DFT results

According to rev-vdW-DF2, the reaction Mo((CH3)3CN)2Cl2* → Mo((CH3)3CN)2Cl* + Cl* on Mo(110) precovered with 14.3 Zn per nm² (1.75 nm² cell) has a breaking Mo-Cl bond distance at the TS of 2.98 Å, a rigid-slab imaginary frequency at the first-order saddle point, given as a positive number of 34 cm^-1, a net adsorbate charge at the transition state from Bader analysis of -0.86 e and a ΔE_ZPE‡ for the forward reaction of 0.00 eV.
According to rev-vdW-DF2, the splitting of surface-bound MoOCl into adsorbed MoO and one chlorine adatom on the silicon-terminated (110) face of Mo₃Si precovered with 11.8 oxygen atoms per square nanometer (surface cell area 1.35 nm²) (remark: the layer has a lower arrangement that the search missed; the barrier may be too high, as the path starts above the reactants' lowest state; the surface itself rearranges; the layer rearranges into a higher form than its reference, and a lower one may exist) has a breaking Mo-Cl bond distance at the TS of 3.22 Å, a rigid-slab imaginary frequency at the first-order saddle point, given as a positive number of 84 cm^-1, a net adsorbate charge at the transition state from Bader analysis of -1.31 e and a ΔE_ZPE‡ for the forward reaction of -0.01 eV.